optB88-vdW predicts that vanadium replacing Cr in MoSi2-type Cr$_2$Al (1 in 18) has a density of electronic states g(E) within roughly 0.4 eV on either side of the Fermi level of 0.791 states/eV per atom.

HSE predicts that a neutral Fe vacancy defect (VFe) in Sr$_3$Fe$_2$GaO$_9$ (P$\bar{3}$m1, no. 164) (45-atom cell) has a density of electronic states g(E) within roughly 0.4 eV on either side of the Fermi level of 0.115 states/eV per atom, a spin polarization near E$_F$ of -90.82 %, a net μ$_{spin}$ per cell of 17 μ_B and a maximum local spin moment of 2.871 μ_B.

LDA predicts that a neutral S antisite on the Hf site (SHf) (site 1 of 2) in Hf$_2$TaS$_3$Se$_3$ (P3m1, no. 156) (36-atom cell) has a density of electronic states g(E) within roughly 0.4 eV on either side of the Fermi level of 0.270 states/eV per atom.

GGA-PBEsol predicts that a neutral S vacancy in Y8NSe3S3 (R-3m) (30-atom cell) has a density of electronic states g(E) within roughly 0.4 eV on either side of the Fermi level of 0.437 states/eV per atom.

LDA predicts that Cu2AgNi3O6 (C2/m) has a density of electronic states g(E) within roughly 0.4 eV on either side of the Fermi level of 0.561 states/eV per atom, a spin polarization near E$_F$ of 42.64 % and a maximum local spin moment of 0.665 μ_B.

HSE gives vanadium replacing Ti in Ti$_2$In$_3$ (P4/m, no. 83) (1 in 12) a density of electronic states g(E) within roughly 0.4 eV on either side of the Fermi level of 0.346 states/eV per atom, a spin polarization near E$_F$ of -2.76 %, a net μ$_{spin}$ per cell of 0.627 μ_B and a maximum local spin moment of 2.541 μ_B.

BEEF-vdW predicts that Br replacing Te (BrTe) (5-fold site) in La$_4$Te$_7$ (Cmm2, no. 35) (1 in 21) has a density of electronic states g(E) within roughly 0.4 eV on either side of the Fermi level of 0.237 states/eV per atom.

HISS predicts that Bi replacing Ge (BiGe) in Cu2Sb-type manganese aluminum germanide (1 in 8) has a density of electronic states g(E) within roughly 0.4 eV on either side of the Fermi level of 0.280 states/eV per atom, a spin polarization near E$_F$ of -13.04 %, a net μ$_{spin}$ per cell of 30.7 μ_B and a maximum local spin moment of 4.151 μ_B.